Computed values

At the r2SCAN on HSE06 geometries level, the calcium–titanium complex (Ca_Al–Ti_Al) in wurtzite AlN (charge +1, spin 1/2, about C1 symmetry, nucleus: Al with 4 N at 1.85 to 1.90 Å, 1.9 Å from the atom with the most spin, the higher in isotropic coupling's size of 2 such) shows a quadrupole coupling constant C_Q(²⁷Al) of 5.72 MHz and a Voronoi atomic spin population ρ of -0.006 electrons.